First-principles data

Compound & Space group & System & Method & Remark & Result \\
\hline
beta-Ga2O3 & C2/m & interstitial H next to interstitial O, in its lowest form at each charge & DD-r²SCAN & not checked against measurements & (1−/1+) CTL above the VBM 3.25 eV; dε(+1/-1)/dP, referenced to the VBM 16 meV/GPa; rate of change with pressure of E_C − E_T for the (+1/-1) level 29 meV/GPa \\
amorphous In-Ga-Zn oxide (In:Ga:Zn = 4:2:3) & - & In atom (neighbours O at 2.11, 2.14, 2.30, 2.35, 2.39 and 2.56 Å; nearest metal Ga at 3.03 Å; 2.07 Å from the defect) at an O vacancy (charge +1; the missing O was bonded to 2 In and 1 Ga; nearest metals Ga at 1.7 Å, In at 2.0 Å, In at 2.1 Å, In at 3.1 Å and Ga at 3.2 Å) & r²SCAN & a learned potential made the glass; this form is never the stable one in HSE06 & integrated s spin density within the atom's PAW sphere 0.034 electrons; p-projected spin density integrated over the atomic PAW sphere 0.035 electrons; local d spin magnetization in the PAW sphere 0.009 electrons \\